{"compound": "Ca2AcPaP4", "space_group": "#10", "method": "r2SCAN+rVV10 shifted to the HSE06 gap", "refractive index in the long-wavelength limit": 3.41, "high-frequency dielectric constant": 11.6, "refractive index at 589 nm": 3.48, "birefringence Δn at long wavelengths": 0.238, "birefringence Δn at 589 nm": 0.932, "photon energy at which the direct absorption coefficient reaches 1 μm⁻¹ [eV]": 1.02}
{"compound": "Sc7BCl12", "space_group": "#146", "method": "DFT (r2SCAN)", "electron DOS effective mass [mₑ]": 5.3, "effective conduction band density of states (300 K) [per cm³]": 3.1e+20, "splitting between the lowest CB and the next like-spin CB [eV]": 0.00, "effective mass (holes) [mₑ]": 9.1, "valence band DOS mass [mₑ]": 5.5, "effective density of states in the valence band at 300 K [per cm³]": 3.2e+20}
{"compound": "SrPt2Zn", "space_group": "#166", "method": "DFT (r2SCAN)", "bulk modulus B [GPa]": 119}
{"compound": "Li2Pb2WO6", "space_group": "P-3", "method": "hybrid DFT (HSE06)", "theoretical direct band gap [eV]": 3.79, "theoretical fundamental gap including spin–orbit effects [eV]": 2.80, "theoretical E_g^dir (with SOC) [eV]": 3.66}
{"compound": "CdGa4Bi4S", "space_group": "R3m", "method": "r2SCAN+rVV10", "interband ε_2 at 0.5 eV": 5.4, "interband ε_2 at 0.75 eV": 6.1, "interband ε_2 at 1 eV": 8.7, "interband ε_2 at 1.25 eV": 12, "interband ε_2 at 1.5 eV": 20, "interband ε_2 at 2 eV": 14}
{"compound": "NaLi2Np2O7", "space_group": "#139", "method": "DFT (r2SCAN)", "average volume per atom [Å³/atom]": 13.2}
{"compound": "CaPt4In", "space_group": "F-43m", "method": "DFT (r2SCAN)", "interband ε_2 at 0.5 eV": 54, "interband ε_2 at 0.75 eV": 74, "interband ε_2 at 1 eV": 34, "interband ε_2 at 1.25 eV": 30, "interband ε_2 at 1.5 eV": 20, "interband ε_2 at 2 eV": 29}
{"compound": "Ca4PdAu2", "space_group": "#166", "method": "DFT (r2SCAN)", "plasma frequency [eV]": 3.50, "root-mean-square Fermi velocity [×10⁵ m/s]": 4.39, "ρ_0λ product [×10⁻¹⁶ Ω m²]": 20.3, "lowest plasma frequency ω_p [eV]": 3.49, "highest plasma frequency ω_p in any direction [eV]": 3.52, "product of resistivity and electron mean free path along the most favourable axis [×10⁻¹⁶ Ω m²]": 19.4}
{"compound": "Sr2Pd2In", "space_group": "#15", "method": "DFT (r2SCAN)", "Sr 4d PDOS at E_F (states/eV/Sr atom)": 0.24, "Pd 4d PDOS at E_F (states/eV/Pd atom)": 0.12, "In 5s PDOS at E_F (states/eV/In atom)": 0.033, "In 5p PDOS at E_F (states/eV/In atom)": 0.50}
{"compound": "Li8CrS6", "space_group": "P63cm", "method": "DFT (r2SCAN)", "spontaneous magnetization [T]": 0.087}
{"compound": "Y8GeAs3Te3", "space_group": "R-3m", "method": "r2SCAN+rVV10", "average volume per atom [Å³/atom]": 27.9}
{"compound": "C4H5O3F3", "space_group": "#2", "method": "r2SCAN+rVV10", "number of 2p electrons per fluorine atom in filled states": 5.3, "F 2p-band center vs. VBM (occupied states) [eV]": -5.09}